Simulation summary

- ZrSiC$_{2}$ (#186): optB88-vdW computed smallest direct gap 0.920 eV